DFT results

crystal & space group & system & theory & result & measured \\
\hline
Lu1 O3 V1 & Pnma, No. 62 & - & HSE06 & ρ_calc 8.32 g/cm³; energy above the lowest-energy combination of other phases -10 meV atom⁻¹ & - \\
MnRhBe2 & Fm-3m & - & r2SCAN & ρ_calc 6.92 g/cm³; energy above the lowest-energy combination of other phases 4 meV atom⁻¹; cohesive energy (E_coh) 4.56 eV atom⁻¹; D(EF) 0.25 per eV per atom & - \\
Fe4 O12 P3 & Cc, No. 9 & - & r2SCAN+U & ρ_calc 3.75 g/cm³; energy above the lowest-energy combination of other phases 16 meV atom⁻¹ & - \\
Hg1 Mg1 Te2 & I-42d, No. 122 & - & r2SCAN & ρ_calc 5.76 g/cm³; energy above the lowest-energy combination of other phases 14 meV atom⁻¹; cohesive energy (E_coh) 2.29 eV atom⁻¹ & - \\
HfVGe & I4/mmm & - & PBEsol & ρ_calc 10.39 g/cm³; energy above the lowest-energy combination of other phases 14 meV atom⁻¹; D(EF) 0.49 per eV per atom & - \\
B1 O3 P1 Sr3 & P63/mmc, No. 194 & - & r2SCAN & ρ_calc 3.83 g/cm³; energy above the lowest-energy combination of other phases -44 meV atom⁻¹; cohesive energy (E_coh) 5.51 eV atom⁻¹ & - \\
ilmenite-type zinc metatitanate & - & - & r2SCAN+U+rVV10 & ρ_calc 5.23 g/cm³; energy above the lowest-energy combination of other phases -1 meV atom⁻¹ & density = 5.16 g/cm³ \\
Ga1 Mg7 & P-6m2, No. 187 & - & r2SCAN & ρ_calc 2.33 g/cm³; energy above the lowest-energy combination of other phases 37 meV atom⁻¹; cohesive energy (E_coh) 1.88 eV atom⁻¹; D(EF) 0.35 per eV per atom & - \\
Li6 N4 Os1 & P42/nmc, No. 137 & - & PBEsol & ρ_calc 4.52 g/cm³; energy above the lowest-energy combination of other phases -38 meV atom⁻¹; D(EF) 0.15 per eV per atom & - \\
Ge2 La3 Zn2 & Immm, No. 71 & nonmagnetic calculation & r2SCAN & ρ_calc 6.45 g/cm³; cohesive energy (E_coh) 3.97 eV atom⁻¹; D(EF) 0.502 per eV per atom & - \\
Zn2OSe & I-42d & - & r2SCAN & ρ_calc 5.71 g/cm³; energy above the lowest-energy combination of other phases 102 meV atom⁻¹; cohesive energy (E_coh) 3.22 eV atom⁻¹ & - \\
Co3Ga2Sn2 & Immm & - & r2SCAN & ρ_calc 8.80 g/cm³; energy above the lowest-energy combination of other phases 115 meV atom⁻¹; cohesive energy (E_coh) 3.76 eV atom⁻¹; D(EF) 0.38 per eV per atom & - \\
B2 MgPd & - & - & r2SCAN & ρ_calc 6.91 g/cm³; energy above the lowest-energy combination of other phases -78 meV atom⁻¹; cohesive energy (E_coh) 3.62 eV atom⁻¹; D(EF) 0.40 per eV per atom & - \\
Ga2 Mg1 N4 Sn1 & I-42m, No. 121 & - & r2SCAN & ρ_calc 5.59 g/cm³; energy above the lowest-energy combination of other phases 44 meV atom⁻¹; cohesive energy (E_coh) 4.26 eV atom⁻¹ & - \\
Al2 Mg2 S2 Se3 & P-3m1, No. 164 & - & r2SCAN & ρ_calc 3.31 g/cm³; energy above the lowest-energy combination of other phases 2 meV atom⁻¹; cohesive energy (E_coh) 4.00 eV atom⁻¹ & - \\
Co2 Ge1 N1 Sr1 & Cmcm, No. 63 & - & r2SCAN & ρ_calc 6.61 g/cm³; energy above the lowest-energy combination of other phases 38 meV atom⁻¹; cohesive energy (E_coh) 4.39 eV atom⁻¹; D(EF) 0.37 per eV per atom & - \\